Q: What does SevenNet-l3i5 (machine-learned potential) give for BaCdCu2Zn (I-4m2)?
A: The elastic stiffness coefficient c44 is 22.15 GPa, the ν_H is 0.366, the speed of sound (longitudinal, polycrystalline) is 3.089 km/s, the transverse wave speed c_T in a polycrystalline solid is 1.421 km/s and the θ_D from elastic constants is 169.2 K.

Q: What does r2SCAN meta-GGA give for ZnS (P3m1) (+1.6% biaxial strain in the (0001) plane)?
A: The wavenumber of the lowest-lying optical phonon at the Brillouin zone centre (negative if imaginary) is 34.24 1/cm, the one-third of the trace of the high-frequency dielectric tensor is 5.407, the direction-averaged n(0) is 2.325 and the birefringence (n_e − n_o) is -0.013.
When unstrained ZnS (phase not stated) is measured, the electronic permittivity is 5.07 (square of refractive index, labelled sodium D line). When unstrained ZnS (wurtzite, P63mc) is measured, the size of the birefringence is 0.02. When unstrained ZnS (β, F-43m) is measured, the refractive index is 2.36 (single crystal, at 600 nm).

Q: What does TASK give for InAgSe2 (indium silver selenide) (P2/m, monoclinic)?
A: The calculated minimum direct band gap is 0.962 eV.
Experimentally, InAgSe2 (I-42d) has a band gap of 1.18 eV.

Q: What does TASK give for Rb3ScCl6 (rubidium scandium chloride) (R-3, rhombohedral) (remark: doubtful)?
A: The directional harmonic mean hole mass ⟨1/m_h*⟩⁻¹ is 5.511 m₀.

Q: What does r2SCAN meta-GGA give for Lu2Y2GaN5 (lutetium yttrium gallium nitride) (R-3m, rhombohedral)?
A: The electron effective mass m* is 0.29 m₀.

Q: What does SG4 give for In3Ga2Sb5 (R3m)?
A: The density of states N(E) averaged over approximately E_F ± 0.2 eV is 0.044 states/eV per atom.

Task: estimate the r2SCAN meta-GGA result for HfSi2GeO8 (Cmm2, orthorhombic).
Answer: theoretical density 6.463 g/cm^3, mean nearest-neighbour distance 1.816 Å, a-axis lattice constant 6.114 Å, lattice parameter b 6.326 Å, c 5.784 Å and mean distance d_avg of the 6 nearest atoms from the Si site 1.814 Å

Q: What does rVV10 give for TiHfSe2Te2 (P3m1, trigonal)?
A: The ΔH_f is -0.93 eV per atom.

Q: What does r2SCAN meta-GGA give for the Sc-Ni-Bi compound Sc2NiBi (Amm2, orthorhombic)?
A: The ΔH_f is -0.51 eV per atom.

Task: estimate the AM05 result for Ag5Ge (silver germanide) (Amm2, orthorhombic).
Answer: density of states N(E) averaged over approximately E_F ± 0.4 eV 0.323 states/eV per atom

Q: What does r2SCAN+D3(BJ) give for Ga2Te2Se (Cm, monoclinic) (remark: doubtful)?
A: The directional harmonic mean hole mass ⟨1/m_h*⟩⁻¹ is 0.475 m₀.

Q: What does DFT (PBEsol) give for YRh2NiB (yttrium rhodium nickel boride) (P4/mmm, tetragonal)?
A: The density of states N(E) averaged over approximately E_F ± 0.2 eV is 0.064 states/eV per atom.